{"compound": "bare cubic TaN(100), distorted", "system": "Cl atom (bonded to Ta of the surface; one of 3 alike) of reacted SnCl4 (split into Cl2Sn (on Ta) and 2 × Cl (on Ta)), coverage 0.65 per nm²", "method": "r2SCAN ΔSCF on r2SCAN+rVV10 geometries", "remark": "not checked against measurements; the thin slab distorts; the surface is metastable, as it has a lower form; the slab is probably too thin, so it may be 0.4 eV off; other products may be lower", "Cl 2p3/2 binding energy shift relative to Cl bonded to Sn in gas-phase SnCl4 (work function of the adsorbate-free surface added) [eV]": -4.45, "Cl 2p3/2 BE shift, initial-state part (adsorbate-free surface WF added, reference: Cl bonded to Sn in gas-phase SnCl4) [eV]": -2.20, "electronic relaxation part of the work-function-corrected chlorine 2p3/2 XPS shift vs. Cl attached to Sn in SnCl4 vapour (Φ of the adsorbate-free surface added) [eV]": -2.25}
{"compound": "clean (111) surface of iridium", "system": "Cl atom (bonded to Ir of the surface; one of 4 alike) of intact adsorbed SnCl4, coverage 0.98 per nm²", "method": "PBEsol ΔSCF on r2SCAN+rVV10 geometries", "remark": "not checked against measurements; partly dissociated, with a bond stretched by over 18%; at best metastable, as a reacted form is lower", "Cl 2p3/2 binding energy shift relative to Cl bonded to Sn in gas-phase SnCl4 (work function of the adsorbate-free surface added) [eV]": -2.99}
{"compound": "hydroxylated monoclinic HfO2 (-111) facet with 2.3 terminal OH and 2.3 μ-OH groups per nm²", "system": "Cl atom (bonded to Hf of the surface; accepting an H bond from O) of reacted GeCl4 (split into Cl3Ge (on Hf and O) and Cl (on Hf)), coverage 0.76 per nm²", "method": "HSE06 ΔSCF on r2SCAN+rVV10 geometries", "remark": "not checked against measurements; other products may be lower", "chemical shift ΔE_b of the chlorine 2p3/2 binding energy relative to chlorine bonded to germanium in GeCl4 vapour [eV]": -3.67}
{"compound": "clean (0001) surface of ruthenium", "system": "Cl atom (in Cl4W; bonded to W) of reacted WCl6 (split into Cl4W (on Ru) and 2 × Cl (on Ru)), coverage 0.99 per nm²", "method": "RPBE ΔSCF on r2SCAN+rVV10 geometries", "remark": "not checked against measurements; other products may be lower", "Cl 2p3/2 binding energy shift relative to Cl bonded to W in gas-phase WCl6 (work function of the adsorbate-free surface added) [eV]": -2.55}
{"compound": "bare TiSi2 (001) substrate (C54 phase)", "system": "Cl atom (in Cl2MoO; bonded to Mo, and to Ti of the surface; Cl-Mo 2.41 Å, Cl-surface Ti 2.46 Å) of reacted MoOCl4 (split into Cl2Mo (on Si and Ti), O (on Si and Ti) and 2 × Cl (on Ti)), coverage 0.64 per nm²", "method": "RPBE ΔSCF on r2SCAN+rVV10 geometries", "remark": "not checked against measurements; the thin slab distorts; the surface is metastable, as it has a lower form; other products may be lower", "Cl 2p3/2 binding energy shift relative to Cl bonded to Mo in gas-phase MoOCl4 (work function of the adsorbate-free surface added) [eV]": -3.04}
{"compound": "clean (110) surface of tungsten", "system": "Cl atom (in ClSi; bonded to Si) of reacted SiCl2 (split into ClSi (on W) and Cl (on W)), coverage 0.88 per nm²", "method": "r2SCAN ΔSCF on r2SCAN+rVV10 geometries", "remark": "not checked against measurements; other products may be lower", "Cl 2p3/2 binding energy shift relative to Cl bonded to Si in gas-phase SiCl2 (work function of the adsorbate-free surface added) [eV]": -2.27, "Cl 2p3/2 BE shift, initial-state part (adsorbate-free surface WF added, reference: Cl bonded to Si in gas-phase SiCl2) [eV]": 0.05, "electronic relaxation part of the work-function-corrected chlorine 2p3/2 XPS shift vs. Cl attached to Si in SiCl2 vapour (Φ of the adsorbate-free surface added) [eV]": -2.32}
{"compound": "α-cristobalite SiO2(101) slab with single (Q3) silanols at a coverage of 4.9 nm⁻²", "system": "Cl atom (in Cl3V; bonded to V; accepting an H bond from O; one of 2 alike) of the adsorbed product of the step O-H* + VCl4 → O-VCl3* + HCl, coverage 0.61 per nm²", "method": "r2SCAN ΔSCF on r2SCAN+rVV10 geometries", "remark": "not checked against measurements; the product may have lower forms", "chemical shift ΔE_b of the chlorine 2p3/2 binding energy relative to chlorine bonded to hydrogen in HCl vapour [eV]": -2.78, "initial-state term of ΔE_B(Cl 2p3/2) relative to Cl attached to H in HCl gas [eV]": -0.32, "screening contribution to the Cl 2p3/2 binding energy shift with respect to Cl bound to H in gaseous HCl [eV]": -2.46}
{"compound": "clean In2O3(111) (bixbyite, space group Ia-3)", "system": "Cl atom (in ClH2Si; bonded to Si) of reacted SiH2Cl2 (split into ClH2Si (on O) and Cl (on In)), coverage 0.56 per nm²", "method": "r2SCAN ΔSCF on r2SCAN+rVV10 geometries", "remark": "not checked against measurements; other products may be lower", "chemical shift ΔE_b of the chlorine 2p3/2 binding energy relative to chlorine bonded to silicon in SiH2Cl2 vapour [eV]": -0.71, "initial-state term of ΔE_B(Cl 2p3/2) relative to Cl attached to Si in SiH2Cl2 gas [eV]": 0.77, "screening contribution to the Cl 2p3/2 binding energy shift with respect to Cl bound to Si in gaseous SiH2Cl2 [eV]": -1.48}
{"compound": "clean (10-10) surface of β-Si3N4", "system": "Cl atom (bonded to Si; one of 3 alike) of intact adsorbed SiCl4, coverage 0.76 per nm²", "method": "r2SCAN ΔSCF on r2SCAN+rVV10 geometries", "remark": "not checked against measurements; at best metastable, as a reacted form is lower", "chemical shift ΔE_b of the chlorine 2p3/2 binding energy relative to chlorine bonded to silicon in SiCl4 vapour [eV]": 0.04, "initial-state term of ΔE_B(Cl 2p3/2) relative to Cl attached to Si in SiCl4 gas [eV]": 1.08, "screening contribution to the Cl 2p3/2 binding energy shift with respect to Cl bound to Si in gaseous SiCl4 [eV]": -1.04}
{"compound": "pristine (10-10)-oriented slab of wurtzite-phase ZnO", "system": "Cl atom (in Cl3Si; bonded to Si, and to Zn of the surface; Cl-Si 2.17 Å, Cl-surface Zn 2.42 Å) of the adsorbed product of the step Si2Cl6 → SiCl3* + SiCl3* (SiCl3 = trichlorosilyl), coverage 0.75 per nm²", "method": "r2SCAN ΔSCF on r2SCAN+rVV10 geometries", "remark": "not checked against measurements; the product may have lower forms", "chemical shift ΔE_b of the chlorine 2p3/2 binding energy relative to chlorine bonded to silicon in Si2Cl6 vapour [eV]": -1.59, "initial-state term of ΔE_B(Cl 2p3/2) relative to Cl attached to Si in Si2Cl6 gas [eV]": -0.12, "screening contribution to the Cl 2p3/2 binding energy shift with respect to Cl bound to Si in gaseous Si2Cl6 [eV]": -1.47}
{"compound": "bare NiSi(010), in the setting Pnma, whose b is the shortest axis", "system": "Cl atom (bonded to Al, and to Si of the surface) of intact adsorbed AlMeCl2, coverage 0.89 per nm²", "method": "RPBE ΔSCF on r2SCAN+rVV10 geometries", "remark": "not checked against measurements; the thin slab distorts; the surface is metastable, as it has a lower form; at best metastable, as a reacted form is lower", "core-level Cl 2p3/2 binding-energy shift (relative to Cl bonded to Al in gaseous AlMeCl2, after adding the adsorbate-free surface's work function) [eV]": -1.81}
{"compound": "clean (110) surface of tantalum", "system": "Cl atom (bonded to 3 Ta of the surface; one of 2 alike) of reacted SiHCl3 (split into ClSi (on Ta), H (on Ta) and 2 × Cl (on Ta)), coverage 0.81 per nm²", "method": "RPBE ΔSCF on r2SCAN+rVV10 geometries", "remark": "not checked against measurements; other products may be lower", "Cl 2p3/2 binding energy shift relative to Cl bonded to Si in gas-phase SiHCl3 (work function of the adsorbate-free surface added) [eV]": -2.19}